1. Fe₈Rh₃Pd intermetallic (Immm): r²SCAN volume 13.0 Å³/atom
2. YAl₃O₆ (yttrium aluminum oxide) (C2/c): r²SCAN bulk modulus 171 GPa